Calculated properties

r2SCAN+D3(BJ) predicts that an atomically thin sheet of Bi$_{2}$BaF$_{12}$ (No. 2) (1 layer) has an electron affinity (EA) of 7.33 eV.
DFT (PBEsol) predicts that an atomically thin sheet of SnCu$_{2}$Br$_{6}$ has an electron affinity (EA) of 5.45 eV.
HSE06+D3 predicts that a sheet of Cu2SnCl6 (R3) (1 layer) has an electron affinity (EA) of 4.51 eV.
HSE06 hybrid DFT predicts that the (1 0 0) surface of TlThTe$_{2}$Br (No. 11) (9.1 Å film) has an electron affinity (EA) of 4.24 eV.
HSEsol predicts that a thin film exposing the (311) face of Li$_{2}$O (lithia) (about 14 Å thick, with Na for the outermost Li) has an electron affinity (EA) of 1.03 eV.
HSE06 hybrid DFT predicts that the (0 1 0) surface of roterbärite (BiPdCuSe$_{3}$) (7.9 Å film) has an electron affinity (EA) of 4.74 eV.
HISS gives an atomically thin sheet of GaSF (No. 58) (1 layer) an electron affinity (EA) of 4.19 eV.
HISS predicts that the (1 1 0) surface of ZnCdSSe (No. 31) (14.0 Å film) has an electron affinity (EA) of 3.86 eV.
DFT-LDA predicts that a neutral Se vacancy in a sheet of Sb2SSeTe (20-atom cell) has an electron affinity (EA) of 4.55 eV.
HSE06 hybrid DFT predicts that the (1 0 0) surface of Pb$_{3}$O$_{4}$ (lead(II,IV) oxide) (No. 55) (10.2 Å film) has an electron affinity (EA) of 4.28 eV.
r2SCAN meta-GGA predicts that the (1 0 0) surface of Hg$_{3}$SnS$_{4}$ (No. 121) (6.0 Å film) has an electron affinity (EA) of 4.06 eV.
vdW-DF2 gives the (0 0 1) surface of Mg$_{2}$GeO$_{4}$ (magnesium orthogermanate) (No. 70) (10.8 Å film) an electron affinity (EA) of 4.27 eV.
TASK gives the (0 0 1) surface of Ir$_{2}$Ba (No. 212) (5.0 Å film) an electron affinity (EA) of 2.59 eV.
DFT (PBEsol) gives a thin film exposing the (001) face of AlBiO$_{3}$ (about 10 Å thick (on the ordered crystal's own axes), with La for the outermost Bi) an electron affinity (EA) of 2.47 eV.
DFT (PBEsol) gives the (11$\bar{2}$0) surface of PbCuF$_{6}$ (No. 148) (10.8 Å film) an electron affinity (EA) of 8.07 eV.
HSE06 hybrid DFT predicts that a neutral Hf-on-Zr antisite in a sheet of Hf3Zr2Se10 (30-atom cell) has an electron affinity (EA) of 4.90 eV.